Calculated properties

* MnCmGeO5 in P-1, no. 2: r²SCAN+U shifted to the HSE06 gap n_∞ 2.03, high-frequency dielectric constant ε_∞ 4.13, real refractive index (589 nm) 2.09, zero-frequency electronic birefringence Δn(0) 0.152, birefringence Δn at 589 nm 0.181, Abbe value 25
* stannite Cu2ZnSnS4: r²SCAN shifted to the HSE06 gap n_∞ 2.78, high-frequency dielectric constant ε_∞ 7.75, real refractive index (589 nm) 3.03, zero-frequency electronic birefringence Δn(0) 0.120, birefringence Δn at 589 nm 0.169, direct-transition absorption onset at α = 1 × 10⁴ cm⁻¹ 1.18 eV; vs experiment: Cu2ZnSnS4 (I-4): refractive index 2.715 (at 400 nm, 300 K, spectroscopic ellipsometry), electronic permittivity 6.95 (Sellmeier extrapolation to infinite wavelength, spectroscopic ellipsometry)
* RbMnPuBr6 in P-31c: r²SCAN+U+rVV10 shifted to the HSE06 gap n_∞ 1.70, high-frequency dielectric constant ε_∞ 2.89, real refractive index (589 nm) 1.73, zero-frequency electronic birefringence Δn(0) 0.030, birefringence Δn at 589 nm 0.034, Abbe value 42
* C16H16CuO4 in P-1: r²SCAN+rVV10 shifted to the HSE06 gap n_∞ 1.75, high-frequency dielectric constant ε_∞ 3.06, real refractive index (589 nm) 1.79, zero-frequency electronic birefringence Δn(0) 0.198, birefringence Δn at 589 nm 0.223, Abbe value 23
* SrAuScTe3 in P21/m, no. 11: r²SCAN+rVV10 shifted to the HSE06 gap n_∞ 3.19, high-frequency dielectric constant ε_∞ 10.2, real refractive index (589 nm) 3.90, zero-frequency electronic birefringence Δn(0) 0.183, birefringence Δn at 589 nm 0.278, direct-transition absorption onset at α = 1 × 10⁴ cm⁻¹ 0.88 eV
* Li2GeSiS4 in Pmn21: r²SCAN shifted to the HSE06 gap n_∞ 2.45, high-frequency dielectric constant ε_∞ 6.01, real refractive index (589 nm) 2.69, zero-frequency electronic birefringence Δn(0) 0.470, birefringence Δn at 589 nm 0.757, direct-transition absorption onset at α = 1 × 10⁴ cm⁻¹ 2.86 eV
* In3PS3 in Pmn21, no. 31: r²SCAN+rVV10 shifted to the HSE06 gap n_∞ 2.50, high-frequency dielectric constant ε_∞ 6.23, real refractive index (589 nm) 2.73, zero-frequency electronic birefringence Δn(0) 0.050, birefringence Δn at 589 nm 0.016, direct-transition absorption onset at α = 1 × 10⁴ cm⁻¹ 2.15 eV
* Li2Mg(SeO3)2 in P-3, no. 147: r²SCAN+rVV10 shifted to the HSE06 gap n_∞ 1.74, high-frequency dielectric constant ε_∞ 3.02, real refractive index (589 nm) 1.76, zero-frequency electronic birefringence Δn(0) 0.128, birefringence Δn at 589 nm 0.137, Abbe value 43
* ZnV2O6 in Pbcn, no. 60: r²SCAN shifted to the HSE06 gap n_∞ 2.55, high-frequency dielectric constant ε_∞ 6.51, real refractive index (589 nm) 2.72, zero-frequency electronic birefringence Δn(0) 0.218, birefringence Δn at 589 nm 0.269, Abbe value 12
* Li5IrO4 in C2/m, no. 12: r²SCAN shifted to the HSE06 gap n_∞ 2.01, high-frequency dielectric constant ε_∞ 4.06, real refractive index (589 nm) 1.89, zero-frequency electronic birefringence Δn(0) 0.272, birefringence Δn at 589 nm 0.215, direct-transition absorption onset at α = 1 × 10⁴ cm⁻¹ 1.89 eV
* Ca2AlOsO6 in P21/c, no. 14: r²SCAN shifted to the HSE06 gap n_∞ 2.21, high-frequency dielectric constant ε_∞ 4.89, real refractive index (589 nm) 2.38, zero-frequency electronic birefringence Δn(0) 0.053, birefringence Δn at 589 nm 0.122, direct-transition absorption onset at α = 1 × 10⁴ cm⁻¹ 2.62 eV
* FrCuPaSe3 in Cmcm: r²SCAN+rVV10 shifted to the HSE06 gap n_∞ 2.32, high-frequency dielectric constant ε_∞ 5.38, real refractive index (589 nm) 2.46, zero-frequency electronic birefringence Δn(0) 0.203, birefringence Δn at 589 nm 0.291, direct-transition absorption onset at α = 1 × 10⁴ cm⁻¹ 2.33 eV